DFT results

We ran hybrid DFT (HSE06) on Mg<sub>2</sub>Cu (space group Fddd, No. 70) (structure optimized with r2SCAN, axes chosen so that c > b > a) and found that its average Fermi velocity is 10.8 ×10⁵ m/s. When Pt<sub>2</sub>ZrIn (space group Fm-3m, No. 225) (structure optimized with r2SCAN) is calculated with r²SCAN + spin-orbit coupling (remark: the lattice has imaginary phonons at 295 K in one or more functionals), the average Fermi velocity is 6.55 ×10⁵ m/s. When YB2C2 (space group P4/mbm) (r2SCAN structure) is calculated with DFT (r2SCAN), the average Fermi velocity is 8.26 ×10⁵ m/s. When Heusler LiAg<sub>2</sub>In (structure optimized with r2SCAN) is calculated with r²SCAN + spin-orbit coupling, the average Fermi velocity is 13.4 ×10⁵ m/s. We ran r²SCAN + spin-orbit coupling on LiRhAl<sub>2</sub> (space group Fm-3m, No. 225) (structure optimized with r2SCAN) and found that its average Fermi velocity is 9.14 ×10⁵ m/s. When W (space group Im-3m) (r2SCAN structure) is calculated with hybrid DFT (HSE06), the average Fermi velocity is 11.5 ×10⁵ m/s. We ran DFT (r2SCAN) on ReAl<sub>12</sub> (space group Im-3, No. 204) (structure optimized with r2SCAN) and found that its average Fermi velocity is 7.82 ×10⁵ m/s. When epsilon-Cu<sub>3</sub>Sn (space group Pmmn, No. 59) (at the r2SCAN equilibrium geometry, lattice constants ordered a < c < b) is calculated with r²SCAN + spin-orbit coupling, the average Fermi velocity is 11.0 ×10⁵ m/s. When Ba3Ge5 (space group Cmcm) (r2SCAN structure, axes b < a < c) is calculated with hybrid DFT (HSE06), the average Fermi velocity is 4.09 ×10⁵ m/s. When CaAuBi (space group P6<sub>3</sub>mc, No. 186) (structure optimized with r2SCAN) is calculated with LAK (remark: without dispersion, so weakly bound layers or chains may lie too far apart; its Fermi surface is small, so slight doping could change this greatly), the average Fermi velocity is 6.21 ×10⁵ m/s. We ran LAK on ScPdSi (space group Pnma, No. 62) (crystal structure from r2SCAN, cell edges b, a, c in order of increasing length) and found that its average Fermi velocity is 3.69 ×10⁵ m/s. When CsCl-type RhIn (space group Pm-3m, No. 221) (structure optimized with r2SCAN) is calculated with DFT (r2SCAN) (remark: the lattice has imaginary phonons at 295 K in one or more functionals), the average Fermi velocity is 6.98 ×10⁵ m/s. When Ta2Co (space group I4/mcm) (r2SCAN structure) is calculated with LAK, the average Fermi velocity is 3.21 ×10⁵ m/s. When KAu5 (space group P6/mmm) (r2SCAN structure) is calculated with LAK, the average Fermi velocity is 11.1 ×10⁵ m/s. We ran r²SCAN + spin-orbit coupling on hexagonal BaTiSe<sub>3</sub> (structure optimized with r2SCAN) (remark: without dispersion, so weakly bound layers or chains may lie too far apart) and found that its average Fermi velocity is 2.79 ×10⁵ m/s. When Hf3Ni2Si3 (space group Cmcm) (r2SCAN structure, axes a < b < c) is calculated with DFT (PBEsol), the average Fermi velocity is 3.97 ×10⁵ m/s. When hexagonal Li<sub>2</sub>Ca (structure optimized with r2SCAN) is calculated with hybrid DFT (HSE06), the average Fermi velocity is 8.09 ×10⁵ m/s. We ran r²SCAN + spin-orbit coupling on CsTe<sub>2</sub>O<sub>6</sub> (space group Fd-3m, No. 227) (structure optimized with r2SCAN) (remark: its Fermi surface is small, so slight doping could change this greatly) and found that its average Fermi velocity is 6.10 ×10⁵ m/s. We ran hybrid DFT (HSE06) on TiRuGe (space group Ima2, No. 46) (geometry optimized at the r²SCAN level, axis convention c < a < b) and found that its average Fermi velocity is 3.18 ×10⁵ m/s. We ran hybrid DFT (HSE06) on Zr<sub>2</sub>Ni<sub>12</sub>P<sub>7</sub> (space group P-6, No. 174) (structure optimized with r2SCAN) and found that its average Fermi velocity is 3.18 ×10⁵ m/s. When Zr5Al4 (space group P63/mcm) (r2SCAN structure) is calculated with r²SCAN + spin-orbit coupling, the average Fermi velocity is 3.12 ×10⁵ m/s. We ran DFT (r2SCAN) on LaNiAsO (space group P4/nmm) (r2SCAN structure) and found that its average Fermi velocity is 5.16 ×10⁵ m/s. We ran LAK on YMgPd (space group P-62m, No. 189) (structure optimized with r2SCAN) and found that its average Fermi velocity is 3.91 ×10⁵ m/s. We ran r²SCAN + spin-orbit coupling on CsHg<sub>2</sub> (space group Imma, No. 74) (structure optimized with r2SCAN, axes chosen so that c > b > a) and found that its average Fermi velocity is 4.09 ×10⁵ m/s. We ran DFT (PBEsol) on Ba<sub>3</sub>Al<sub>2</sub>Sn<sub>2</sub> (space group Immm, No. 71) (structure optimized with r2SCAN, axes chosen so that c > b > a) and found that its average Fermi velocity is 3.81 ×10⁵ m/s. We ran LAK on LuCuSn (space group P6<sub>3</sub>mc, No. 186) (structure optimized with r2SCAN) and found that its average Fermi velocity is 6.54 ×10⁵ m/s. When La<sub>2</sub>Ru<sub>3</sub>Ge<sub>5</sub> (space group Ibam, No. 72) (geometry optimized at the r²SCAN level, axis convention c < a < b) is calculated with DFT (r2SCAN), the average Fermi velocity is 3.53 ×10⁵ m/s. When Sr3In4Pb (space group Cmcm) (r2SCAN structure, axes a < b < c) is calculated with LAK, the average Fermi velocity is 5.26 ×10⁵ m/s. When PtPb<sub>3</sub>Bi (space group P4<sub>2</sub>/mnm, No. 136) (structure optimized with r2SCAN) is calculated with LAK (remark: without dispersion, so weakly bound layers or chains may lie too far apart), the average Fermi velocity is 6.75 ×10⁵ m/s. We ran DFT (PBEsol) on AlB2-type NbB2 (space group P6/mmm) (r2SCAN structure) and found that its average Fermi velocity is 8.79 ×10⁵ m/s. When HfI<sub>3</sub> (space group P6<sub>3</sub>/mcm, No. 193) (structure optimized with r2SCAN) is calculated with DFT (PBEsol) (remark: without dispersion, so weakly bound layers or chains may lie too far apart), the average Fermi velocity is 5.18 ×10⁵ m/s. We ran DFT (r2SCAN) on HfRhGe (space group Pnma, No. 62) (crystal structure from r2SCAN, cell edges b, a, c in order of increasing length) and found that its average Fermi velocity is 3.12 ×10⁵ m/s.